{"formula": "Fe2Ni3Al3", "sg": "Amm2, #38", "xc": "GGA-PBEsol", "compression modulus [GPa]": 177}
{"formula": "LaPt4Zn", "sg": "Cmmm, #65", "case": "Al incorporated on the Zn sublattice, 1 in 6", "xc": "r²SCAN", "cell parameter a [Å]": 5.558, "length of lattice vector b [Å]": 8.923, "c [Å]": 4.425, "average nearest-neighbor distance at the 8-coordinate dopant site [Å]": 2.613, "volumetric strain based on volume per atom [%]": 0.002}
{"formula": "La8PtAu2", "sg": "C2/m, #12", "case": "(1 1 0) facet, 5.0 Å film", "xc": "HSE12s", "remark": "doubtful: it includes the strain energy of another functional's geometry", "surface energy [J m-2]": 0.68}
{"formula": "TiRh4Al5", "sg": "P4/mmm, #123", "case": "(1 1 0) facet, 8.3 Å film", "xc": "GGA-PBEsol", "workfunction [eV]": 4.74}
{"formula": "Y3Zr3TaN8", "sg": "R-3m, #166", "case": "neutral Zr vacancy, 30-atom cell, from the pure elements", "xc": "r²SCAN", "defect formation energy [eV]": 6.73}
{"formula": "AsOF", "sg": "Cc, #9", "xc": "HSE", "calculated maximum gap around the Fermi energy [eV]": 5.523, "calculated energy separation between the highest filled and lowest empty states [eV]": 5.523}
{"formula": "TaVSi2As2", "sg": "P4mm", "case": "neutral Ta-on-As antisite (next to 4 As, 4 Ta and 1 V), 24-atom cell, from the pure elements", "xc": "LAK", "remark": "doubtful: it includes the strain energy of another functional's geometry", "defect formation energy [eV]": 2.89}
{"formula": "HfNi7As2", "sg": "I4/mmm, #139", "case": "(1 0 0) facet, 7.4 Å film", "xc": "DFT-LDA", "remark": "doubtful: it includes the strain energy of another functional's geometry", "surface energy [J m-2]": 2.01}
{"formula": "Ba4HfO6", "sg": "R-3c, #167", "case": "Sb incorporated on the Hf sublattice, 1 in 4", "xc": "GGA-PBEsol", "calculated maximum gap around the Fermi energy [eV]": 2.030, "calculated energy separation between the highest filled and lowest empty states [eV]": 0.115}
{"formula": "bct Sn", "sg": "I4/mmm, #139", "case": "(1 0 1) facet, 12.8 Å film", "xc": "HSE", "near-Fermi-level density of states (DOS, window half-width ≈ 0.2 eV) [states/eV per atom]": 0.482}
{"formula": "Mo3Se4", "sg": "R-3, #148", "case": "B incorporated on the Se sublattice (3-fold site), 1 in 16", "xc": "r²SCAN+D3(BJ)-ATM", "substitutional energy [eV]": 3.49}
{"formula": "δ-Al3Ni2", "case": "As incorporated on the Ni sublattice, 1 in 18", "xc": "GGA-PBEsol", "near-Fermi-level density of states (DOS, window half-width ≈ 0.4 eV) [states/eV per atom]": 0.249}